1. C₁₀H₁₂O₈ (P1̄), under 1.5 GPa pressure: HSE06+D3(BJ) (remark: doubtful) electron band mass 4.98 m_e